We ran r²SCAN on the (311) face of intermetallic Hf3NiPt2 [Cmcm, orthorhombic] (spin-paired calculation) and found that its vacuum work function is 4.1 eV.

When a neutral vacant O site in Y2IrO6 (yttrium iridium oxide) [P2_1/c, monoclinic] is calculated with r²SCAN, the total magnetic moment difference (cell with one vacancy minus perfect cell) is 2.59 μB.

When Na4HgTe2 (sodium mercury telluride) [P4/mmm, tetragonal] is calculated with r²SCAN, the modulus of rigidity (G) is 14 GPa and the E-modulus is 35 GPa.

When SrMnO3 (strontium manganese oxide) [R-3m, rhombohedral] is calculated with r²SCAN+U, the modulus of rigidity (G) is 56 GPa and the E-modulus is 146 GPa.

We ran r²SCAN on the (01-12) face of intermetallic CoNi3 [R-3m, rhombohedral] and found that its surface energy is 2.3 J/m².

We ran r²SCAN on Hg2Ir2O7 (mercury iridium oxide) [Fd-3m, cubic] and found that its bulk modulus B is 192 GPa.

When the (011) face of intermetallic MnIr3Ga2 [Immm, orthorhombic] is calculated with r²SCAN, the vacuum work function is 4.7 eV.

When the (010) surface of Ti2Mo2N5 [C2/m] is calculated with r²SCAN, the vacuum work function is 3.6 eV.

When O5PSb [P4/n, tetragonal] is calculated with DD-RSH-CAM with spin-orbit coupling, the calculated E_g^dir − E_g (DD-RSH-CAM) is 0.58 eV.

We ran r²SCAN on CoGeAs [P21/c] (remark: the magnetic order is undecided) and found that its maximum magnetic moment on an individual atom is 0.48 μB, its μ_0M is 0.00 T, its unsigned degree of spin polarisation at E_F is 0.00 % and its magnetic energy difference ΔE = E_other − E_FM (lowest-energy other order) is 0.0 meV per magnetic atom.

When Ba4Ta6O13 (barium tantalum oxide) [I4/mmm, tetragonal] is calculated with r²SCAN, the net spin moment is 0.0 Bohr magnetons per atom.

When Ca2SnS4 (calcium tin sulfide) [Pbam, orthorhombic] is calculated with HSE06, the calculated smallest direct band-gap energy E_g,dir is 1.78 eV.

When CdCl2H4I2O [C2/m, monoclinic] is calculated with r²SCAN+rVV10, the formation energy per atom is -0.8 eV atom⁻¹.

When B2Hf2O7 [Pnma, orthorhombic] is calculated with r²SCAN, the mass density is 7.64 g/cm³, the signed distance to the hull of all other phases (positive above) is 11 meV/atom and the atomisation energy per atom is 7.33 eV atom⁻¹.

We ran G0W0 from r²SCAN (with r²SCAN's spin-orbit coupling added) on S12Se11Sn2W8 [P-3, trigonal] and found that its calculated smallest direct gap from G0W0 with spin-orbit coupling is 1.04 eV and its calculated minimum direct gap minus fundamental gap from G0W0 with spin-orbit coupling is 0.26 eV.

When Ce3GdRb7S12Sr [P2, monoclinic] is calculated with r²SCAN+rVV10, the modulus of rigidity (G) is 21 GPa and the E-modulus is 54 GPa.

When Ti6Hg2PbC3 (titanium mercury lead carbide) [P6_3/mmc, hexagonal] is calculated with r²SCAN, the net spin moment is 0.0 Bohr magnetons per atom.

We ran r²SCAN on Cs2NdScTe4 (cesium neodymium scandium telluride) [Pmma, orthorhombic] and found that its formation energy per atom is -1.6 eV atom⁻¹.

We ran r²SCAN+rVV10 on Cs2K2PdTe2Cl2 [Cmmm] and found that its net spin moment is 0.0 Bohr magnetons per atom.

When Al2Cr2V2O9 (aluminum chromium vanadium oxide) [P-3c1, trigonal] is calculated with HSE06, the calculated band gap is 3.0 eV.

When the (112) face of ZrCo2Si2 (zirconium cobalt silicide) [P4/nmm, tetragonal] (spin-paired calculation) is calculated with r²SCAN, the vacuum work function is 4.5 eV.

We ran r²SCAN on intermetallic La5NiBi2 [Pnma, orthorhombic] (remark: the magnetic order is undecided) and found that its net spin moment is 0.1 Bohr magnetons per atom.

When GaTi36O18 (gallium titanium oxide) [P-3m1, trigonal] is calculated with r²SCAN, the elongation ratio of the Wulff shape is 1, the particle flatness (Wulff model) is 1.1, the surface area fraction of the dominant form on the equilibrium crystal shape is 55 %, the average surface energy γ_avg of the Wulff particle is 1.98 J/m², the energy of formation for a particle 5 nanometres in size is -1.741 eV atom⁻¹ and the sphericity of the Wulff shape is 0.88.

We ran r²SCAN+rVV10 on As3GeNaSi2 [Pnma, orthorhombic] and found that its net spin moment is 0.0 Bohr magnetons per atom.